First-principles data

Calculations on a C atom (bonded to 3 H and C; C-C 1.52 Å; one of 2 alike) of intact adsorbed Hf(NEtMe)4 on amorphous SiO2 with 4.1 OH groups/nm² (surface coverage 0.69 nm⁻²) with r²SCAN+rVV10 (remark: one small patch, and a learned potential made the glass; the surface is metastable, as it has a lower form; at best metastable, as a reacted form is lower) yield a r(C-H) of 1.09 Å and a height h above the top non-H atom of the adsorbate-free slab of -0.7 Å.

With r²SCAN+rVV10, we obtain for a C atom (bonded to 2 H, C and S) of gaseous butanethiol (BuSH) (molecule in isolation) a r(C-H) of 1.09 Å, an internuclear distance of the carbon-carbon bond of 1.52 Å and a r(C-S) of 1.82 Å.

Calculations on a C atom (in C5H5Ru; bonded to H, 2 C and Ru; one of 5 alike) of the adsorbed product of the step N-H* + RuCp2 → N-Ru(C5H5)* + CpH on NH2- and NH-covered beta-phase Si3N4(0001) (6.0 and 6.0 per nm², respectively) (surface coverage 0.67 nm⁻²) with r²SCAN+rVV10 (remark: the product may have lower forms) yield a r(C-H) of 1.08 Å, a d_min(C–C) of 1.43 Å, a maximum bond distance r_max(C–C) of 1.44 Å, a r(C-Ru) of 2.09 Å and a height h above the top non-H atom of the adsorbate-free slab of 3.1 Å.

Calculations on a C atom (bonded to 2 H and 2 C) of intact adsorbed EtCOOH on adsorbate-free Rh (111) facet (surface coverage 1.01 nm⁻²) with r²SCAN+rVV10 yield a r(C-H) of 1.09 Å, a d_min(C–C) of 1.50 Å, a maximum bond distance r_max(C–C) of 1.52 Å and a height h above the top non-H atom of the adsorbate-free slab of 4.5 Å.

Calculations on a C atom (bonded to 3 H and N; one of 8 alike) of intact adsorbed Zr(NMe2)4 on clean Si-Co-Si trilayer-terminated CoSi2(111) (surface coverage 0.91 nm⁻²) with r²SCAN+rVV10 yield a r(C-H) of 1.09 Å, a r(C-N) of 1.48 Å and a height h above the top non-H atom of the adsorbate-free slab of 2.5 Å.

Calculations on a C atom (bonded to 3 H and C; one of 2 alike) of gaseous diethyltellurium (TeEt2) (molecule in isolation) with r²SCAN+rVV10 yield a r(C-H) of 1.09 Å and an internuclear distance of the carbon-carbon bond of 1.52 Å.

With r²SCAN+rVV10, we obtain for a C atom (bonded to H and 2 C, and to Mo of the surface; C-C 1.43 to 1.45 Å, C-surface Mo 2.53 Å) of intact adsorbed pyridine on adsorbate-free Mo (110) facet (surface coverage 0.89 nm⁻²) a r(C-H) of 1.09 Å and a height h above the top non-H atom of the adsorbate-free slab of 2.2 Å.

With r²SCAN+rVV10, we obtain for a C atom (bonded to H and 2 C; C-C 1.39 Å) of intact adsorbed pyridine on clean AlN(10-10) (surface coverage 1.08 nm⁻²) a r(C-H) of 1.08 Å and a height h above the top non-H atom of the adsorbate-free slab of 4.8 Å.